First-principles data

- HgGeSe₂(100) slab [Pmn2₁], 7.8 Å thick film: PBEsol average nearest-neighbor distance 2.437 angstrom, film thickness measured between the outermost atomic centers 7.102 angstrom, smallest interatomic separation 2.338 angstrom
- HgIn₂(100) slab [I4/mmm], 8.6 Å thick film: PBEsol average nearest-neighbor distance 3.136 angstrom, film thickness measured between the outermost atomic centers 6.898 angstrom, smallest interatomic separation 3.099 angstrom
- Na3Ag2Cl5 [R-3m], (11-20) surface, 6.1 Å film: PBE average nearest-neighbor distance 2.625 angstrom, film thickness measured between the outermost atomic centers 4.079 angstrom, smallest interatomic separation 2.495 angstrom
- Al(111) slab [Fm3̄m], 16.2 Å thick film: PBEsol average nearest-neighbor distance 2.842 angstrom, film thickness measured between the outermost atomic centers 14.03 angstrom, smallest interatomic separation 2.842 angstrom
- Hf₃C₂N(110) slab [I4/mmm], 6.9 Å thick film: PBEsol average nearest-neighbor distance 2.227 angstrom, film thickness measured between the outermost atomic centers 4.645 angstrom, smallest interatomic separation 2.153 angstrom
- YNi₂B₂C(100) slab [I4/mmm], 3.5 Å thick film: PBEsol average nearest-neighbor distance 1.797 angstrom, film thickness measured between the outermost atomic centers 1.935 angstrom, smallest interatomic separation 1.471 angstrom
- MoGeSi(110) slab [I4mm], 4.6 Å thick film: PBEsol average nearest-neighbor distance 2.511 angstrom, film thickness measured between the outermost atomic centers 2.559 angstrom, smallest interatomic separation 2.461 angstrom
- Hf₂CN(110) slab [P4/mmm], 9.2 Å thick film: PBE average nearest-neighbor distance 2.218 angstrom, film thickness measured between the outermost atomic centers 7.033 angstrom, smallest interatomic separation 2.127 angstrom